DFT results

With HSE06@PBE, we obtain for HgCd3S4 [Cm] a computed E_g of 1.49 eV.
With HSE06 hybrid DFT, we obtain for a 2D slab of GeSb2Te4 (remark: doubtful) an E_vac − E_CBM of 4.20 eV.